Computed values

| crystal | case | method | remark | initial-state Zn 1s binding energy relative to the average for zinc in the defect-free film [eV] | initial-state Zn 1s core-level binding energy shift relative to the same atom in the defect-free structure [eV] |
|---|---|---|---|---|---|
| non-crystalline In–Ga–Zn oxide with [In]:[Ga]:[Zn] = 1:1:4 | Zn atom (neighbours O at 1.87, 1.88 and 1.88 Å; nearest metal Zn at 2.99 Å; 2.47 Å from the defect) at an O vacancy (charge +2; the missing O was bonded to 4 Zn; nearest metals Zn at 1.9 Å, Zn at 2.0 Å, Zn at 2.2 Å, Zn at 2.5 Å and Zn at 3.4 Å) | r²SCAN | not checked against measurements; a learned potential made the glass; includes a lasting rearrangement of the glass; without the cell's charged background, about 0.2 eV higher per unit of positive charge; with the core hole its sign may differ | 0.93 | 1.08 |
| non-crystalline In–Ga–Zn oxide with [In]:[Ga]:[Zn] = 2:1:3 | Zn atom (bonded to 4 O; to 5 O without the defect; 2.36 Å from the defect) at an O vacancy (charge +2; the missing O was bonded to 3 In and 1 Zn; nearest metals In at 2.2 Å, Zn at 2.4 Å, In at 2.4 Å, In at 2.5 Å and Zn at 2.8 Å) | r²SCAN | not checked against measurements; a learned potential made the glass; without the cell's charged background, about 0.2 eV higher per unit of positive charge; with the core hole its sign may differ | 0.19 | 0.39 |